Calculated properties

- C3H8ClNO2 (P2_1/c): r²SCAN+rVV10 energy separation ΔE to the next valence band 0.03 eV
- Rb5NpS6 (C2/m): r²SCAN+rVV10 energy separation ΔE to the next valence band 0.01 eV
- LiHfPdIn (F-43m): DFT (r2SCAN) energy separation ΔE to the next valence band 0.38 eV
- PdO2 (P6_3mc): r²SCAN+rVV10 energy separation ΔE to the next valence band 0.00 eV
- Rb3NaHg2H8 (P-3m1): DFT (r2SCAN) energy separation ΔE to the next valence band 0.02 eV
- Ag2Si2O5 (Pbcn): DFT (r2SCAN) energy separation ΔE to the next valence band 0.00 eV
- CdBeTe2 (I-42d): r²SCAN+rVV10 energy separation ΔE to the next valence band 0.00 eV
- LiNdBe2H8 (P-3): DFT (r2SCAN) energy separation ΔE to the next valence band 0.00 eV
- TlSb5S8 (Pc): r²SCAN+rVV10 energy separation ΔE to the next valence band 0.00 eV
- MgScInBr6 (P312): r²SCAN+rVV10 energy separation ΔE to the next valence band 1.44 eV
- ZnRh2Se4 (Fd-3m): DFT (r2SCAN) energy separation ΔE to the next valence band 0.00 eV
- Cs4RbK3Br8 (R-3m): r²SCAN+rVV10 energy separation ΔE to the next valence band 0.00 eV
- RbEr(SeO3)Cl2 (P2_1/c): DFT (r2SCAN) energy separation ΔE to the next valence band 0.00 eV
- Cs3NaCr2O8 (P-3m1): DFT (r2SCAN) energy separation ΔE to the next valence band 0.00 eV
- Cs2RbVO4 (P2_1/m): DFT (r2SCAN) energy separation ΔE to the next valence band 0.00 eV
- KNO2 (Cm): DFT (r2SCAN) energy separation ΔE to the next valence band 1.13 eV
- Cd2ZnSnF8 (Cmmm): DFT (r2SCAN) energy separation ΔE to the next valence band 1.95 eV
- Ba2P6O17 (P2_1): DFT (r2SCAN) energy separation ΔE to the next valence band 0.00 eV
- LiTiON (Pmmn): DFT (r2SCAN) energy separation ΔE to the next valence band 0.23 eV
- Sr3ZnSb2O9 (P-3m1): DFT (r2SCAN) energy separation ΔE to the next valence band 0.00 eV
- Cs2KGaH6 (Fm-3m): DFT (r2SCAN) energy separation ΔE to the next valence band 0.00 eV
- PdSiSe (Pca2_1): DFT (r2SCAN) energy separation ΔE to the next valence band 0.00 eV
- MgSc2HfO6 (R3): DFT (r2SCAN) energy separation ΔE to the next valence band 0.00 eV
- Cs2LiTlBr6 (Fm-3m): r²SCAN+rVV10 energy separation ΔE to the next valence band 0.00 eV